We ran a mean-field microkinetic model on r2SCAN+rVV10//rev-vdW-DF2 (worse than guessing on published processes) on thermal Ir ALD on Ir(211) (Ir(hfac)(CO)₂/purge/SiH₄/purge) (doses: 10 Pa for 2 s then 100 Pa for 10 s, with 5 s purges, hfac: hexafluoroacetylacetonate) (remark: this model missed its lab check; every site acts as a step edge in the model; the precursor already loosens a ligand as it lands; the model has no sink for the precursor's carbon, so any that stays limits growth; no growth of Ir, with solid SiC favoured; that may be false, as this functional puts deposition too far uphill) and found that its net Ir gain per ALD cycle at a substrate temperature of 100 °C is 0.0054 atoms/nm², its net Ir gain per ALD cycle at a substrate temperature of 200 °C is 0.0099 atoms/nm², its net Ir gain per ALD cycle at a substrate temperature of 300 °C is 0.00 atoms/nm² and its net Ir gain per ALD cycle at a substrate temperature of 400 °C is 0.00 atoms/nm².
When Rh on Ti's site in rutile TiO2 in P42/mnm (net spin 2 μB at charge +1 and 1 μB at charge 0, in a metastable form at charge +1 and 0) is calculated with r2SCAN + one-dimensional multiphonon theory with HSE06 coupling (remark: depends on the cell's size; the host also self-traps holes; other routes probably dominate; such values missed their lab check badly, and real capture can be far faster), the hole-capture cross section of the 0 charge state at 300 K, direct multiphonon process is 2.3e-17 cm².
We ran HSE06 on aluminum substituting for hafnium complexed with a vacant oxygen site in HfO₂ in #29 (charge 0, spin 1/2, on the O site with 4 Hf at a mean 2.18 Å, about C1 symmetry, nucleus: Hf with 6 O at 2.03 to 2.21 Å, with the most spin) (remark: the electron may be partly the host's own) and found that its Voronoi atomic spin population ρ is 0.286 electrons, its site-projected net spin of s character (PAW sphere) is 0.005 electrons, its PAW-sphere p spin population of the atom is 0.007 electrons and its d-orbital spin population in the atom's PAW sphere is 0.145 electrons.
When bilayer WSSe along the AbA BcB → AbA CaC sliding path (bottom layer S-W-Se, top layer Se-W-S, read upward) (at -2% biaxial strain, sites lettered from the bottom, anions in capitals) is calculated with r2SCAN+rVV10 (remark: not checked against measurements), the sliding energy barrier per unit area is 1.332 meV/Å^2, the τ_max for interlayer sliding is 366 MPa, the second-order 2D elastic constant C11 of a single sheet is 168.5 N/m and the second-order 2D elastic constant C12 of a single sheet is 33.7 N/m.
We ran r2SCAN on boron substituting for aluminum complexed with an interstitial hydrogen atom in AlN (net spin 1 μB at charge 0 and 0 μB at charge -1, in a metastable form at charge 0) (remark: one charge is never the lowest (negative U); this method missed its lab check) and found that its acceptor ionization energy (0/−1) is 1.35 eV and its (0/−1) thermodynamic transition level below the conduction band edge is 3.55 eV.
When the reaction Ru(EtCp)2* → Ru(EtCp)* + (EtCp)* on Al-terminated RuAl(100) precovered with 2.5 CH3 per nm² (1.61 nm² cell) is calculated with r2SCAN+rVV10//rev-vdW-DF2 (remark: the same calculation in rev-vdW-DF2 missed its lab check on clean surfaces' barriers; the saddle has no imaginary mode on a rigid slab; DFT didn't follow the whole path), the transition-state energy relative to the adsorbed reactant is 2.52 eV and the apparent activation barrier, referenced to the gas-phase reactant is 1.39 eV.
We ran PW6B95-D3(BJ)//ωB97X-D3(BJ) on the gas-phase abstraction Rh(EtCp)(chd) + OH → Rh(cyclo[CH2CHCHCHCHCH])(EtCp) + H2O (chd: 1,3-cyclohexadiene) (remark: the same calculation in ωB97M-V missed its lab check on activation energies; part of the path wasn't followed, so the barrier may be higher) and found that its ΔH‡(298 K) relative to separated reactants on the doublet surface is -68.1 kJ mol⁻¹.
We ran HSE06 on r2SCAN+rVV10 geometries on In-doped antipolar orthorhombic Pbca ZrO₂ with 6.25% In on the cation sites and 1.56% charge-compensating O vacancies on the O sites (clamped to the polar phase's (111) plane at +2% biaxial strain, in its own lowest orientation, one quasi-random Zr30In2O63 cell) (remark: not checked against measurements) and found that its HOMO energy relative to the polar Pca2_1 film, anion-aligned is -0.05 eV and its conduction band edge relative to that of the polar Pca21 film, with levels aligned at the anions is -0.05 eV.